Calculated properties

compound  space group  system  method  remark  result
monoclinic zirconium oxide  P21/c  yttrium-carbon pair (YZr–CO), charge 0, spin 1/2, on the O site with 3 Zr at a mean 2.09 Å, about C1 symmetry, nucleus: Zr with 7 O at 2.04 to 2.28 Å, 3.17 Å from the atom with the most spin  DD-PBE0 on HSE06 geometries  the isotropic part is numerically unsure by about 3 MHz; the isotropic part lacks core polarization  isotropic ⁹¹Zr hyperfine coupling a -16.5 MHz
InGaZnO4  P2/m  N on O's site next to interstitial H, with its cations ordered, on the O site with 2 Ga + 2 Zn neighbours at a mean 2.03 Å, net spin 1 μB at charge +1 and 0 μB at charge 0, in a metastable form at charge 0  HISS + one-dimensional multiphonon theory with HSE06 coupling  one charge is never the lowest (negative U); the pair isn't bound at some charges; depends on where the coupling is taken; such values missed their lab check badly, and real capture can be far faster  direct multiphonon capture cross-section at 300 K (electron capture at charge +1) 4e-15 cm²; direct multiphonon capture cross-section at 300 K (hole capture at charge 0) 4.2e-16 cm²
Mn-doped Σ17(530)[001] symmetric tilt grain boundary in bcc Mo  -  solute in place of Mo, solute density per area 1.15 nm⁻²  LDA + Landauer transport  the same calculation in r2SCAN missed its lab check on pure metals' clean boundaries; what a magnetic solute adds depends strongly on the functional; the functionals differ on the solute's moment; may not be converged; its magnetic state is unsure  specific resistance added to the clean boundary's -0.021 fΩ m²; specific resistance 0.773 fΩ m²; mean electron reflection probability 49.2 %; Landauer conductance per area 0.6363 ×10¹⁵ S/m²
ordered Hf0.5Zr0.5O2  Pc  platinum at the hafnium position (PtHf), polar orthorhombic phase, Hf and Zr in alternate (001) planes, charge -1, spin 1/2, about C1 symmetry, nucleus: O with 1 Pt at 2.07 Å, 1 Hf at 2.17 Å and 2 Zr at 2.18 to 2.27 Å, 2.07 Å from the atom with the most spin  r²SCAN on HSE06 geometries  -  quadrupole coupling eQVzz/h of ¹⁷O -4.09 MHz; net spin on the atom (in its Voronoi cell) 0.013 electrons
alpha-aluminium oxide  -  carbon interstitial defect (C_i), q = -2  HSE  -  distance from C to Al (the 3rd nearest Al) 1.97 Å; stretching force constant between C and Al (the 3rd nearest Al) 8.8 eV/Å²; distance from C to Al (the 4th nearest Al) 1.98 Å; stretching force constant between C and Al (the 4th nearest Al) 6.7 eV/Å²
W(110) + 0.5 ML O (2×1, 3-fold hollow) + 14.2 Cl(ads) per nm²  -  simulation cell with a 1.13 nm² cross-section parallel to the surface  r²SCAN+rVV10  a rebuilt layer, which a real surface needn't reach  number of broken back bonds in the cell 19
a-In-Zn-O (cation ratio In:Zn = 2:1)  -  O atom (of a hydroxyl; neighbours Zn at 2.14 Å (which has 5 O), In at 2.17 Å (6 O), In at 2.22 Å (6 O); H at 0.980 Å; 0.98 Å from the defect) at interstitial H (charge +1; as a hydroxyl; nearest metals In at 2.6 Å, In at 2.6 Å, Zn at 2.7 Å, Zn at 2.8 Å and Zn at 3.0 Å), smeared by 1 eV, energy axis anchored to the peak position measured for ZnO  r²SCAN with half a core hole  not checked against measurements; a learned potential made the glass; includes a lasting rearrangement of the glass  peak cross-section of the O K-edge absorption (1st of 2 peaks) 1.18 Mb; peak cross-section of the O K-edge absorption (2nd of 2 peaks) 1.10 Mb
rocksalt magnesia  -  vanadium at the magnesium position, N↑ − N↓ equivalent to 1 μB at q = +2 and 2 μB at q = +1  DD-r²SCAN  -  mass-weighted displacement ΔQ between the charge states (+2/+1) 1.23 amu^½ Å; largest displacement of an atom between the charge states (+2/+1) 0.15 Å
CuAu-I ordered In0.5Ga0.5As  P-4m2  osmium at the gallium position (OsGa), In and Ga in alternate (001) planes (the real alloy is mostly random), charge +1, atom: In with 4 As at 2.62 to 2.68 Å, 4.2 Å from the defect  PBEsol ΔSCF on r²SCAN geometries  such values missed their lab check, which had only other elements; one k-point can split like atoms by about 0.3 eV  core-level In 3d binding-energy shift (relative to the perfect crystal) 0.10 eV
ZrSiO4  I41/amd  vacancy of Si, net spin 1 μB at charge -1 and 0 μB at charge -2, in a metastable form at charge -1  HSE  one charge is never the lowest (negative U)  transition level above valence band (-1/-2) 2.92 eV; transition level below conduction band (-1/-2) 3.53 eV
reaction SiH3N(CH3)2* → SiH2N(CH3)2* + H* on Si-terminated TaSi2(10-12) precovered with 3.9 N(CH3)2 per nm²  -  1.53 nm² of surface per periodic cell  harmonic transition-state theory on RPBE//rev-vdW-DF2  an adsorbed state may be short-lived; it may split as it lands; the layer rearranges into a higher form than its reference, and a lower one may exist; no saddle, as the path falls straight to the products; may be too fast, as any rise to the separated fragments isn't counted; the reactant is unbound in this method, so this means little  log10 of the forward rate constant in s⁻¹ (200 °C) -0.8; log10 of the forward rate constant in s⁻¹ (300 °C) 1.0; log10 of the forward rate constant in s⁻¹ (400 °C) 2.3
clean (10-10) facet of GaN  -  ordered monolayer of the alcohol C4H10O (R-OH → RO* + H*, R = butyl, H* on a surface anion), molecular coverage 3.04 nm⁻², 1 per periodic cell  rev-vdW-DF2  this kind of calculation missed its lab check; such tilts were far too large  tilt of the tails from the surface normal 84 degrees
adsorbate-free Rh(111) surface  -  ordered monolayer of the phosphonic acid C8H19O3P (R-PO(OH)2 → RPO3* + H2, R = octyl), molecular coverage 3.22 nm⁻², 1 per periodic cell  BEEF-vdW on rev-vdW-DF2 geometries  not checked against measurements  reaction energy per molecule (from the uncoated surface and the gas, negative if favourable) -0.89 eV; work function of the uncoated surface 5.37 eV
a shorted capacitor of polar (Pca21) ZrO2 (001) between Zr-ended ZrB2(0001) electrodes  -  8 cation planes thick, AlB2-type ZrB2 strained to fit the film, abrupt single-domain model, polarization counted from cubic fluorite  PBEsol with a finer k-mesh on r²SCAN+rVV10 geometries  the same calculation in HSE06 missed its lab check; the film became distorted at an interface  electron barrier (interface that the polarization points away from) 0.75 eV; electron barrier (interface that the polarization points toward) 0.34 eV; hole barrier (interface that the polarization points away from) 3.07 eV; hole barrier (interface that the polarization points toward) 3.48 eV
reaction Ru(dmbd)(CO)3* → Ru(dmbd)(CO)2* + CO* on Al-terminated RuAl(100) precovered with 4.3 C2H5 per nm²  -  1.61 nm² cell, dmbd: 2,3-dimethylbutadiene  RPBE//rev-vdW-DF2  the saddle has no imaginary mode on a rigid slab  energy of the transition state relative to the gas-phase reactant 3.54 eV
bare, distorted (100) surface of cubic TaN  -  C atom (bonded to 3 H and Pt; C-Pt 2.12 Å) of intact adsorbed Pt(MeCp)Me3, surface coverage 0.65 nm⁻²  r²SCAN+rVV10  the thin slab distorts; the surface is metastable, as it has a lower form; partly dissociated, with a bond stretched by over 18%  shortest bond length C-H 1.09 Å; longest bond length C-H 1.11 Å; height above the adsorbate-free surface's top heavy atom 2.4 Å
surface reaction RuF5* → RuF4* + F* on CsCl-type RuSi (110), Ru/Si-terminated, carrying 10.3 H per nm² beforehand  -  0.97 nm² of surface per periodic cell  harmonic transition-state theory on optB88-vdW//rev-vdW-DF2  the same calculation in rev-vdW-DF2 missed its lab check on clean surfaces' barriers; the barrier may be far too high, as the path may not begin at the reactant's lowest pose; the layer rearranges into a higher form than its reference, and a lower one may exist; the barrier may be far too high, as the top wasn't joined to the reactant; no saddle, as the path falls straight to the products; may be too fast, as any rise to the separated fragments isn't counted  log10 of the reaction probability per collision from the gas (300 °C, if the layer doesn't block it) 0.0
monoclinic gallia  -  potassium at the gallium position (KGa), charge +2, spin 2, on the Ga site with 4 O at a mean 1.84 Å, about C1 symmetry, nucleus: O with 2 Ga at 1.97 to 1.99 Å and 1 K at 2.23 Å, with the most spin  HSE  a lower, rearranged state exists; the ground state is unsure  principal ¹⁷O hyperfine value (smallest in size) 20.1 MHz; principal ¹⁷O hyperfine value (middle in size) 20.5 MHz; principal ¹⁷O hyperfine value (largest in size) -77.9 MHz; core-polarization part of the isotropic ¹⁷O hyperfine coupling 28.1 MHz
cubic (zinc-blende) ZnS(110) with H2S adsorbed two-thirds molecularly and one-third dissociatively as SH and H, at one molecule per surface Zn site  -  band of the wag of SH2 bonded to Zn (mixed with the rock of SH2 bonded to Zn; the lower in wavenumber of 2 such; one mode per cell) at the reacting site after the step S-H* + SiMe3(NMe2) → S-SiMe3* + HNMe2, cell covering 1.2 square nanometres  rev-vdW-DF2  the product may have lower forms  harmonic wavenumber 506 cm-1
gas–solid reaction 5 TiI4(g) + 23 SiCl4(g) + 16 H2(g) → Ti5Si3(s) + 20 SiCl3I(g) + 32 HCl(g)  -  -  RPBE//rev-vdW-DF2  this method missed its lab check, putting depositions too far uphill  electronic reaction energy 26.80 eV; reaction free energy with each gas at 1 bar (200 °C) 19.61 eV; reaction free energy with each gas at 1 bar (300 °C) 18.09 eV; reaction free energy with each gas at 1 bar (400 °C) 16.60 eV
Ta_Zn-doped MgZnO2 (Pmc21) at 6.25% site fraction, 1.3×10²¹ Ta/cm³  -  chemically ordered alloy, supercell of neutral dopants, lattice constants from undoped r2SCAN, m dopant site, SOC not included  TASK on r²SCAN geometries  not checked against measurements; another form is close in energy, and other methods may prefer it; the band is ill-defined, so it's taken as rigid; dopant states pin the Fermi level, so the carrier count is an estimate  Fermi level above the conduction band edge 0.602 eV
tetragonal copper dialuminide (CuAl2)  I4/mcm  calcium at the aluminum position (CaAl)  r²SCAN  -  magnetic moment of Ca 0 μB; relaxation volume 15.1 Å³; shortest Ca-Cu distance 2.82 Å; shortest Ca-Al distance 2.95 Å
Si segregant at the Σ11 (332)[1-10] STGB in fcc Al  -  1 solute atom per 1.12 nm²  GGA-PBEsol  only its sign in r2SCAN was checked against measurements  Rice-Wang change in the work of separation per solute atom (negative if embrittling) (solute left where the cleavage finds it) 0.08 eV
amorphous oxide with a metal composition of In:Ga:Zn = 1:3:6  -  Zn atom (bonded to 4 O; 1.98 Å from the defect) at an O vacancy (charge +2; the missing O was bonded to 1 In and 3 Zn; nearest metals Zn at 2.0 Å, Zn at 2.0 Å, In at 2.4 Å, Zn at 2.5 Å and Zn at 2.9 Å)  HSE06 on r²SCAN geometries  such values missed their lab check; a learned potential made the glass  quadrupole coupling C_Q of ⁶⁷Zn 26.8 MHz